According to optB86b-vdW, Y₂AgSe in No. 63 has a density of states within about 0.2 eV of the Fermi energy of 0.549 states/eV per atom.
At the HSE level, a (100) film of PdAu (about 9 Å thick ({0001} on the underlying hexagonal axes), with Ag for the outermost Au) shows a density of states within about 0.2 eV of the Fermi energy of 0.389 states/eV per atom.